Calculated properties

[HSE06 on r2SCAN geometries] cubic indium phosphide (InP) [F-43m, no. 216], substitutional Be on the In sublattice at an anti-phase boundary on (110), laterally displaced from the ideal structure, net charge -1 e (e > 0) (remark: not checked against measurements; the reference site may not be converged): segregation energy at the site closest to the fault plane (negative = bound) = 0.125 eV, segregation energy at the lowest-energy site near the fault (negative = bound) = 0.069 eV
[RPBE on rescaled rev-vdW-DF2 geometries] In substituting for one Si atom at a depth of 1.5 Å in Si-terminated IrSi(011), unit cell with b < a < c (remark: the same calculation in rev-vdW-DF2 missed its lab check on pure metals; metastable, as the impurity lies lower away from the site; reference state: a whole plane shifted sideways, so it may depend on the slab's size): energy change on moving the impurity to this site from an equivalent site 4.5 Å below the surface = 0.17 eV
[RPBE on r2SCAN geometries] cubic Mo [Im-3m, no. 229], Ni replacing Mo at the coherent twin interface with (112) twin plane (remark: not checked against measurements): segregation energy at the site closest to the fault plane (negative = bound) = -0.204 eV, segregation energy at the lowest-energy site near the fault (negative = bound) = -0.434 eV
[r2SCAN+rVV10 on rescaled rev-vdW-DF2 geometries] iodine replacing one titanium atom 4.2 Å below the silicon-terminated (021) face of C49-TiSi2, axes a < c < b (remark: the same calculation in rev-vdW-DF2 missed its lab check on pure metals; the real surface would probably be partly covered by its own adatoms; reference state: a host atom moved far off its site; reference state: metastable, as a structure with a displaced host atom lies over 1 eV lower): energy change on moving the impurity to this site from an equivalent site 4.5 Å below the surface = 1.05 eV
[HSE06 on r2SCAN geometries] cubic zinc selenide (ZnSe) [F-43m, no. 216], Te replacing Se at the coherent twin interface with (111) twin plane, rotation-type twin, total supercell charge 0 (remark: not checked against measurements): segregation energy at the site closest to the fault plane (negative = bound) = -0.002 eV
[PBEsol on r2SCAN geometries] hexagonal Re [P63/mmc, no. 194], Zn substituting for Re at the I2 intrinsic stacking fault on (0001) (remark: not checked against measurements; the reference site may not be converged): segregation energy at the site closest to the fault plane (negative = bound) = 0.138 eV, segregation energy at the lowest-energy site near the fault (negative = bound) = 0.015 eV
[BEEF-vdW on rescaled rev-vdW-DF2 geometries] Mo substituting for one Co atom at a depth of 3.0 Å in Co/Si-terminated CoSi(100) (remark: the same calculation in rev-vdW-DF2 missed its lab check on pure metals): energy change on moving the impurity to this site from an equivalent site 4.3 Å below the surface = -0.21 eV
[RPBE on r2SCAN geometries] hexagonal Ru [P63/mmc, no. 194], Os substituting for Ru at the I1 intrinsic stacking fault on (0001) (remark: not checked against measurements): segregation energy at the site closest to the fault plane (negative = bound) = 0.016 eV, segregation energy at the lowest-energy site near the fault (negative = bound) = -0.007 eV